Calculated properties

According to harmonic transition-state theory on r2SCAN+rVV10//rev-vdW-DF2, the reaction AlH3(N(CH3)3)* → AlH3* + N(CH3)3* on Ru(0001) precovered with 3.1 Me-amd per nm² (1.59 nm² cell, Me-amd: N,N'-dimethylacetamidinate) (remark: the same calculation in rev-vdW-DF2 missed its lab check on clean surfaces' barriers; the barrier may be too high, as the path starts above the reactants' lowest state; may be too fast, as any rise to the separated fragments isn't counted) has a log10 of the forward rate constant in s⁻¹ at 200 °C of 4.2, a log10 of the forward rate constant in s⁻¹ at 300 °C of 5.8, a log10 of the forward rate constant in s⁻¹ at 400 °C of 7.0 and a log10 γ (reaction probability per gas-phase collision with the surface, no blocking by the layer, 300 °C) of 0.0.
According to harmonic transition-state theory on RPBE//rev-vdW-DF2, the decomposition of surface-bound MoO₂Br₂ to surface-bound MoOBr₂ and O on Mo(321) with 12.6 coadsorbed NH per nm² (supercell area of 1.11 nm²) (remark: it may split as it lands; a ligand has nearly left the adsorbed molecule; the barrier may be far too high, as the top wasn't joined to the reactant; no saddle, as the path falls straight to the products; may be too fast, as any rise to the separated fragments isn't counted) has a log10 of the forward rate constant in s⁻¹ at 200 °C of 7.2, a log10 of the forward rate constant in s⁻¹ at 300 °C of 8.1 and a log10 of the forward rate constant in s⁻¹ at 400 °C of 8.7.
According to harmonic transition-state theory on r2SCAN+rVV10//rev-vdW-DF2, the dissociation of adsorbed Ir(CH₂CHCH₂)(CO)₃ into adsorbed Ir(CH₂CHCH)(CO)₃ and H on H-precovered Ir(211) (5.5 H atoms per nm²) (supercell area of 1.82 nm²) (remark: the same calculation in rev-vdW-DF2 missed its lab check on clean surfaces' barriers; an adsorbed state may be short-lived; it may split as it lands; may be too fast, as any rise to the separated fragments isn't counted) has a log10 of the forward rate constant in s⁻¹ at 200 °C of 7.3, a log10 of the forward rate constant in s⁻¹ at 300 °C of 8.3 and a log10 of the forward rate constant in s⁻¹ at 400 °C of 9.0.